Relaxed structures from a DFT study of V on Si's site at the perfect 60° dislocation in Si (Fd-3m)

They can include metastable forms and reference structures, such as a clean host or a free molecule. Learned potentials proposed many of the starting structures, and made any amorphous part.

The defect in the dipole's cell (Si575V, net moment 1 μB), relaxed in r2SCAN:
576
Lattice="18.2425 -18.9558 -1.0481 21.6862 18.9558 0.6063 0 0 15.3992" pbc="T T T"
Si 23.827 -0.4 -0.154
Si 17.628 -2.764 -0.059
Si 25.957 0.452 -0.136
Si 19.813 -16.2 -0.002
Si 22.102 -15.402 0.014
Si 20.048 -6.722 0.049
Si 15.478 -3.601 0.004
Si 22.111 -3.558 -0.027
Si 24.321 -2.737 -0.001
Si 15.457 -15.433 0.055
Si 15.626 -13.083 0.119
Si 22.27 -13.034 0.064
Si 17.834 -12.251 0.077
Si 24.545 -12.271 0.109
Si 17.885 -9.892 0.098
Si 24.593 -9.876 0.108
Si 20.097 -9.086 0.077
Si 13.492 -6.842 0.135
Si 26.843 -6.649 0.127
Si 15.635 -5.956 0.081
Si 22.26 -5.925 0.051
Si 11.298 -3.18 0.137
Si 13.521 -9.163 0.16
Si 26.849 -9.076 0.17
Si 29.096 -5.76 0.191
Si 29.097 -3.305 0.151
Si 11.317 -9.899 0.321
Si 31.538 -2.637 0.347
Si 10.894 -0.932 0.327
Si 32.223 -0.328 0.426
Si 9.126 -6.146 0.469
Si 38.788 -0.425 0.501
Si 34.493 0.401 0.5
Si 6.913 -6.795 0.587
Si 9.143 -3.86 0.578
Si 4.99 -2.747 0.746
Si 34.915 2.74 0.715
Si 30.525 3.83 0.702
Si 32.986 6.746 0.852
Si 5.434 -0.411 0.96
Si 7.71 0.31 1.032
Si 1.14 0.413 0.964
Si 30.76 6.106 0.964
Si 8.401 2.619 1.129
Si 28.6 9.852 1.113
Si 29.059 0.803 1.252
Si 10.846 3.288 1.343
Si 10.843 5.742 1.298
Si 26.448 6.773 1.321
Si 13.088 9.058 1.319
Si 26.408 9.105 1.294
Si 24.302 13.068 1.341
Si 17.683 5.909 1.441
Si 24.299 5.922 1.41
Si 13.097 6.632 1.365
Si 19.895 6.707 1.441
Si 19.839 9.07 1.404
Si 15.344 9.86 1.377
Si 22.05 9.875 1.377
Si 22.097 12.235 1.391
Si 15.39 12.255 1.371
Si 17.664 13.019 1.41
Si 24.457 15.42 1.41
Si 15.634 2.724 1.503
Si 17.845 3.544 1.527
Si 24.505 3.574 1.506
Si 17.829 15.388 1.454
Si 20.115 16.187 1.467
Si 22.346 2.746 1.566
Si 28.442 2.939 1.635
Si 13.979 -0.459 1.675
Si 20.542 -0.415 1.743
Si 16.119 0.386 1.67
Si 27.148 -0.353 1.791
Si 22.719 0.401 1.76
Si 18.745 -15.399 1.933
Si 18.758 -3.57 1.882
Si 14.377 -2.81 1.923
Si 20.943 -2.763 1.876
Si 16.505 -16.238 1.951
Si 18.921 -13.04 1.99
Si 14.557 -12.267 2.047
Si 21.162 -12.24 1.989
Si 21.214 -9.874 2.001
Si 16.785 -9.102 2.026
Si 23.453 -9.086 2.022
Si 16.734 -6.748 2.006
Si 23.414 -6.708 1.988
Si 18.919 -5.931 1.965
Si 25.648 -5.898 2.03
Si 12.364 -3.91 2.04
Si 25.534 -3.517 1.956
Si 27.778 -2.647 2.021
Si 14.599 -9.929 2.081
Si 27.974 -9.923 2.114
Si 30.229 -6.622 2.141
Si 12.432 -6.193 2.113
Si 32.519 -5.884 2.244
Si 10.229 -9.169 2.289
Si 32.64 -3.497 2.277
Si 34.986 -2.763 2.34
Si 31.197 0.677 2.271
Si 10.226 -6.868 2.354
Si 35.49 -0.431 2.422
Si 37.761 0.379 2.443
Si 5.866 -5.968 2.536
Si 8.126 -2.953 2.538
Si 5.939 -3.64 2.637
Si 31.563 2.969 2.625
Si 33.822 3.627 2.606
Si 34.03 5.946 2.748
Si 10.847 -0.898 2.772
Si 2.187 -0.397 2.887
Si 4.476 0.405 2.928
Si 8.568 -0.671 2.953
Si 4.952 2.742 2.985
Si 29.703 6.818 2.956
Si 29.691 9.123 3.017
Si 7.3 3.464 3.055
Si 7.419 5.855 3.091
Si 9.709 6.597 3.199
Si 11.963 9.9 3.225
Si 25.313 9.926 3.209
Si 25.347 12.255 3.246
Si 12.155 2.623 3.324
Si 14.29 5.875 3.312
Si 27.543 6.045 3.251
Si 23.195 6.726 3.328
Si 16.484 9.069 3.312
Si 23.139 9.08 3.296
Si 18.723 9.857 3.327
Si 18.773 12.226 3.332
Si 21.014 13.027 3.326
Si 14.404 3.492 3.391
Si 21.012 5.913 3.374
Si 16.525 6.688 3.352
Si 21.189 15.388 3.381
Si 23.432 16.221 3.362
Si 12.692 0.303 3.503
Si 19.008 2.747 3.476
Si 25.514 2.78 3.493
Si 21.194 3.555 3.466
Si 17.226 -0.425 3.638
Si 19.389 0.399 3.638
Si 27.579 3.736 3.582
Si 23.922 -0.4 3.709
Si 26.089 0.473 3.724
Si 19.818 -16.197 3.842
Si 15.489 -3.603 3.849
Si 22.106 -3.56 3.823
Si 17.637 -2.768 3.798
Si 15.41 -15.432 3.858
Si 22.101 -15.395 3.86
Si 22.269 -13.03 3.912
Si 17.828 -12.256 3.921
Si 17.88 -9.894 3.944
Si 20.094 -9.089 3.924
Si 20.046 -6.724 3.895
Si 15.638 -5.959 3.936
Si 22.259 -5.928 3.9
Si 11.222 -3 3.85
Si 24.322 -2.748 3.852
Si 15.614 -13.08 3.951
Si 24.543 -12.269 3.956
Si 24.59 -9.877 3.956
Si 13.537 -9.185 4.041
Si 26.847 -9.08 4.02
Si 13.509 -6.874 4.04
Si 26.837 -6.657 3.978
Si 29.089 -5.771 4.041
Si 29.078 -3.324 3.997
Si 11.33 -9.907 4.182
Si 31.504 -2.65 4.185
Si 32.071 -0.319 4.216
Si 9.136 -6.098 4.307
Si 34.4 0.406 4.315
Si 6.922 -6.758 4.432
Si 9.136 -3.799 4.403
Si 38.802 -0.433 4.352
Si 34.842 2.746 4.495
Si 5.016 -2.749 4.611
Si 30.762 3.777 4.726
Si 33.003 6.74 4.717
Si 5.533 -0.423 4.85
Si 1.129 0.418 4.805
Si 30.79 6.077 4.843
Si 7.879 0.289 4.97
Si 8.434 2.625 4.991
Si 28.596 9.889 4.967
Si 26.414 6.867 5.131
Si 26.388 9.176 5.122
Si 10.863 3.297 5.203
Si 10.85 5.746 5.153
Si 13.101 6.633 5.217
Si 13.09 9.059 5.171
Si 15.347 9.856 5.229
Si 22.05 9.877 5.228
Si 15.393 12.248 5.223
Si 22.098 12.238 5.243
Si 24.308 13.063 5.197
Si 17.678 5.907 5.293
Si 24.291 5.94 5.255
Si 19.891 6.705 5.294
Si 19.839 9.07 5.255
Si 17.666 13.012 5.26
Si 17.834 15.378 5.304
Si 24.472 15.419 5.27
Si 20.116 16.182 5.315
Si 15.621 2.725 5.352
Si 22.286 2.748 5.424
Si 28.722 2.985 5.444
Si 17.838 3.539 5.38
Si 24.424 3.585 5.397
Si 13.848 -0.502 5.498
Si 16.015 0.376 5.506
Si 20.552 -0.417 5.574
Si 22.715 0.406 5.577
Si 18.761 -3.573 5.737
Si 20.943 -2.765 5.728
Si 27.244 -0.324 5.714
Si 16.483 -16.231 5.765
Si 18.733 -15.403 5.766
Si 18.918 -13.043 5.836
Si 21.16 -12.243 5.838
Si 23.414 -6.708 5.839
Si 18.928 -5.932 5.817
Si 12.294 -3.737 5.804
Si 25.539 -3.513 5.809
Si 14.381 -2.811 5.761
Si 14.588 -12.276 5.905
Si 14.626 -9.95 5.942
Si 21.212 -9.874 5.851
Si 16.797 -9.097 5.878
Si 23.452 -9.088 5.872
Si 16.745 -6.742 5.857
Si 12.387 -6.062 5.93
Si 25.649 -5.895 5.883
Si 27.786 -2.644 5.875
Si 27.974 -9.92 5.965
Si 30.229 -6.619 5.992
Si 10.238 -9.142 6.131
Si 32.519 -5.877 6.089
Si 32.639 -3.488 6.118
Si 10.221 -6.84 6.195
Si 34.985 -2.759 6.179
Si 35.463 -0.422 6.234
Si 31.369 0.648 6.221
Si 37.747 0.383 6.271
Si 5.882 -5.956 6.395
Si 8.188 -2.949 6.412
Si 29.093 0.866 6.448
Si 5.984 -3.626 6.503
Si 33.993 3.624 6.503
Si 31.81 2.935 6.578
Si 34.068 5.95 6.607
Si 2.163 -0.392 6.718
Si 4.434 0.417 6.738
Si 4.947 2.748 6.827
Si 29.706 6.854 6.796
Si 8.771 -0.725 6.91
Si 7.297 3.479 6.897
Si 7.417 5.865 6.936
Si 29.699 9.153 6.859
Si 9.708 6.602 7.048
Si 27.498 6.195 7.056
Si 23.141 9.086 7.149
Si 11.964 9.902 7.076
Si 25.32 9.924 7.078
Si 25.359 12.258 7.106
Si 12.162 2.594 7.186
Si 27.558 3.918 7.195
Si 14.288 5.868 7.166
Si 21.015 5.915 7.227
Si 16.522 6.684 7.205
Si 23.198 6.732 7.183
Si 16.483 9.065 7.164
Si 18.72 9.855 7.18
Si 18.77 12.223 7.185
Si 21.009 13.025 7.177
Si 21.18 15.386 7.231
Si 23.416 16.227 7.202
Si 18.997 2.747 7.335
Si 25.56 2.796 7.311
Si 14.407 3.484 7.25
Si 21.177 3.555 7.338
Si 12.758 0.28 7.428
Si 17.225 -0.419 7.455
Si 23.827 -0.401 7.544
Si 19.402 0.399 7.471
Si 25.966 0.445 7.547
Si 17.63 -2.761 7.642
Si 19.803 -16.2 7.689
Si 15.497 -15.434 7.732
Si 22.095 -15.403 7.71
Si 20.048 -6.722 7.749
Si 15.48 -3.596 7.705
Si 22.108 -3.56 7.674
Si 24.316 -2.739 7.699
Si 15.637 -13.082 7.813
Si 22.267 -13.035 7.763
Si 24.543 -12.273 7.808
Si 17.841 -12.25 7.773
Si 17.889 -9.89 7.796
Si 24.591 -9.877 7.808
Si 20.1 -9.086 7.776
Si 13.5 -6.83 7.836
Si 26.842 -6.651 7.828
Si 15.642 -5.949 7.781
Si 22.26 -5.926 7.752
Si 11.301 -3.175 7.837
Si 13.54 -9.148 7.861
Si 26.849 -9.077 7.87
Si 29.095 -5.76 7.893
Si 29.095 -3.306 7.851
Si 11.341 -9.878 8.025
Si 31.539 -2.642 8.043
Si 10.895 -0.927 8.027
Si 32.234 -0.337 8.135
Si 9.129 -6.138 8.17
Si 38.785 -0.423 8.203
Si 34.507 0.392 8.201
Si 6.914 -6.779 8.291
Si 9.146 -3.853 8.279
Si 4.99 -2.744 8.445
Si 34.975 2.726 8.378
Si 30.8 3.846 8.539
Si 33.026 6.772 8.556
Si 5.433 -0.409 8.659
Si 7.709 0.31 8.732
Si 1.137 0.412 8.664
Si 30.813 6.13 8.675
Si 8.4 2.62 8.829
Si 28.597 9.872 8.824
Si 29.05 0.924 8.88
Si 10.846 3.289 9.044
Si 10.843 5.742 8.999
Si 26.429 6.847 9.023
Si 13.089 9.059 9.021
Si 26.392 9.16 8.997
Si 24.297 13.079 9.037
Si 28.657 3.178 9.053
Si 17.683 5.91 9.144
Si 24.298 5.941 9.109
Si 13.097 6.632 9.066
Si 19.893 6.707 9.145
Si 19.838 9.071 9.106
Si 15.345 9.86 9.079
Si 22.048 9.877 9.08
Si 22.095 12.238 9.092
Si 15.39 12.256 9.073
Si 17.664 13.02 9.111
Si 24.454 15.427 9.107
Si 15.64 2.727 9.214
Si 17.853 3.547 9.247
Si 24.465 3.59 9.23
Si 17.828 15.39 9.155
Si 20.114 16.189 9.167
Si 22.319 2.752 9.278
Si 13.981 -0.456 9.377
Si 20.548 -0.41 9.444
Si 16.121 0.388 9.372
Si 27.192 -0.286 9.495
Si 22.725 0.409 9.462
Si 18.749 -15.399 9.633
Si 18.761 -3.566 9.583
Si 14.38 -2.806 9.624
Si 20.946 -2.758 9.577
Si 16.512 -16.238 9.651
Si 18.923 -13.039 9.691
Si 14.584 -12.257 9.747
Si 21.163 -12.238 9.69
Si 21.217 -9.87 9.702
Si 16.797 -9.094 9.727
Si 23.456 -9.08 9.723
Si 16.74 -6.741 9.706
Si 23.421 -6.699 9.689
Si 18.924 -5.926 9.666
Si 25.655 -5.882 9.729
Si 12.367 -3.904 9.741
Si 25.548 -3.495 9.655
Si 27.789 -2.604 9.715
Si 14.615 -9.921 9.781
Si 27.974 -9.922 9.815
Si 30.228 -6.618 9.844
Si 12.437 -6.186 9.813
Si 32.518 -5.879 9.947
Si 31.185 0.709 9.95
Si 10.239 -9.158 9.988
Si 32.637 -3.491 9.982
Si 34.983 -2.761 10.042
Si 10.232 -6.858 10.054
Si 35.485 -0.428 10.135
Si 37.758 0.381 10.148
Si 5.864 -5.957 10.239
Si 8.126 -2.948 10.239
Si 5.939 -3.632 10.338
Si 34.013 3.62 10.314
Si 31.831 2.928 10.355
Si 34.068 5.949 10.446
Si 10.848 -0.895 10.473
Si 2.185 -0.396 10.589
Si 4.474 0.405 10.628
Si 8.569 -0.667 10.653
Si 4.944 2.743 10.684
Si 29.723 6.832 10.652
Si 29.702 9.135 10.716
Si 7.295 3.464 10.755
Si 7.417 5.856 10.791
Si 27.548 6.082 10.917
Si 9.708 6.597 10.899
Si 11.962 9.902 10.926
Si 25.3 9.959 10.912
Si 25.34 12.28 10.948
Si 12.155 2.624 11.026
Si 27.638 3.764 11.041
Si 14.291 5.875 11.013
Si 23.197 6.726 11.036
Si 16.484 9.069 11.014
Si 23.139 9.083 10.999
Si 18.723 9.859 11.03
Si 18.773 12.228 11.034
Si 21.014 13.029 11.028
Si 14.404 3.493 11.095
Si 21.017 5.914 11.078
Si 16.526 6.689 11.055
Si 21.187 15.391 11.082
Si 23.431 16.222 11.064
Si 12.693 0.305 11.204
Si 19.038 2.753 11.198
Si 25.573 2.812 11.177
Si 21.236 3.56 11.208
Si 17.232 -0.419 11.339
Si 19.398 0.403 11.341
Si 23.942 -0.381 11.409
Si 26.108 0.505 11.425
Si 19.812 -16.196 11.55
Si 15.493 -3.599 11.55
Si 22.117 -3.549 11.523
Si 17.64 -2.763 11.498
Si 15.457 -15.433 11.586
Si 22.097 -15.395 11.564
Si 22.268 -13.029 11.613
Si 17.835 -12.251 11.625
Si 17.887 -9.89 11.646
Si 20.1 -9.083 11.625
Si 20.052 -6.717 11.596
Si 15.642 -5.954 11.636
Si 22.266 -5.918 11.6
Si 11.223 -2.996 11.551
Si 24.333 -2.731 11.551
Si 15.624 -13.078 11.658
Si 24.543 -12.267 11.656
Si 24.592 -9.873 11.656
Si 13.545 -9.18 11.74
Si 26.848 -9.075 11.719
Si 13.514 -6.87 11.74
Si 26.84 -6.649 11.677
Si 29.088 -5.758 11.74
Si 29.08 -3.304 11.696
Si 11.341 -9.904 11.877
Si 31.499 -2.631 11.887
Si 32.024 -0.287 11.918
Si 9.138 -6.093 12.006
Si 34.379 0.413 12.024
Si 6.924 -6.75 12.131
Si 9.137 -3.795 12.103
Si 38.801 -0.43 12.057
Si 34.913 2.736 12.238
Si 5.015 -2.747 12.313
Si 30.899 3.758 12.339
Si 33.019 6.744 12.405
Si 1.129 0.419 12.509
Si 30.816 6.06 12.521
Si 5.533 -0.422 12.551
Si 7.878 0.289 12.67
Si 8.431 2.625 12.689
Si 28.6 9.9 12.659
Si 26.406 6.898 12.786
Si 26.389 9.2 12.807
Si 28.822 3.033 12.882
Si 10.859 3.296 12.902
Si 10.848 5.746 12.852
Si 13.1 6.634 12.916
Si 13.09 9.059 12.87
Si 15.346 9.858 12.929
Si 22.051 9.877 12.931
Si 22.098 12.238 12.945
Si 15.393 12.251 12.924
Si 24.308 13.065 12.907
Si 17.682 5.906 12.995
Si 24.31 5.934 12.954
Si 19.895 6.704 12.997
Si 19.84 9.07 12.957
Si 17.666 13.015 12.961
Si 17.832 15.382 13.007
Si 24.472 15.42 12.975
Si 20.115 16.184 13.017
Si 15.625 2.724 13.053
Si 17.843 3.539 13.085
Si 13.848 -0.503 13.198
Si 16.016 0.376 13.205
Si 22.42 2.776 13.154
Si 24.609 3.598 13.168
Si 20.568 -0.402 13.273
Si 22.736 0.42 13.279
Si 18.768 -3.566 13.436
Si 20.952 -2.753 13.427
Si 27.249 -0.273 13.434
Si 16.491 -16.232 13.501
Si 18.738 -15.401 13.485
Si 18.92 -13.04 13.542
Si 21.162 -12.239 13.541
Si 23.422 -6.697 13.539
Si 18.932 -5.926 13.517
Si 12.293 -3.739 13.504
Si 25.555 -3.488 13.508
Si 14.38 -2.812 13.461
Si 14.585 -12.275 13.608
Si 14.625 -9.949 13.643
Si 21.216 -9.87 13.552
Si 16.798 -9.094 13.579
Si 23.457 -9.08 13.573
Si 16.747 -6.739 13.557
Si 12.386 -6.065 13.629
Si 25.658 -5.877 13.581
Si 27.804 -2.6 13.578
Si 27.974 -9.918 13.663
Si 30.228 -6.615 13.689
Si 10.235 -9.148 13.821
Si 32.517 -5.871 13.788
Si 32.636 -3.479 13.817
Si 10.219 -6.844 13.892
Si 34.982 -2.755 13.882
Si 35.455 -0.416 13.935
Si 31.32 0.681 13.933
Si 37.744 0.385 13.975
Si 5.883 -5.959 14.096
Si 8.187 -2.95 14.113
Si 5.983 -3.628 14.203
Si 29.045 1.01 14.176
Si 33.99 3.629 14.213
Si 31.802 2.948 14.278
Si 34.063 5.952 14.307
Si 2.165 -0.393 14.42
Si 4.436 0.417 14.439
Si 4.947 2.748 14.528
Si 29.693 6.83 14.459
Si 29.699 9.137 14.539
Si 8.771 -0.726 14.61
Si 7.297 3.479 14.597
Si 7.417 5.866 14.636
Si 27.465 6.187 14.686
Si 9.708 6.604 14.747
Si 23.146 9.081 14.848
Si 11.963 9.905 14.774
Si 25.33 9.906 14.783
Si 25.364 12.245 14.811
Si 12.158 2.592 14.883
Si 14.401 3.482 14.945
Si 14.287 5.867 14.864
Si 21.026 5.912 14.927
Si 16.522 6.684 14.903
Si 23.211 6.727 14.881
Si 16.482 9.065 14.863
Si 18.72 9.855 14.879
Si 18.77 12.223 14.884
Si 21.009 13.025 14.878
Si 21.18 15.386 14.931
Si 23.417 16.226 14.907
Si 19.021 2.747 15.027
Si 21.212 3.552 15.027
V 28.074 3.9 14.956
Si 12.756 0.277 15.126
Si 25.86 2.846 15.123
Si 17.227 -0.42 15.153
Si 19.405 0.398 15.168
